Simulation summary

NiGe₂ in C2/m, No. 12, -1.5% uniaxial strain along [100]; PBEsol; theoretical energy gap: 0.00 eV
VPtSe3Te in Cm; rev-vdW-DF2; volume: 21.9 Å³/atom